compound & case & theory & remark & newly formed O-Si bond length in the product [angstrom] & newly formed C-N bond length in the product [angstrom] \\
\hline
α-cristobalite SiO₂(101) with a surface NH₂ density of 4.9 nm⁻² & reaction Mo(CO)6 → MoC6O6(NH2)* (in which the surface's Si-N bond parts, with what it took from the surface in brackets), slab cell with a surface area of 1.63 nm² & r2SCAN+rVV10 & the slab has a lower form; the surface is metastable, as it has a lower form & 1.64 & 1.31 \\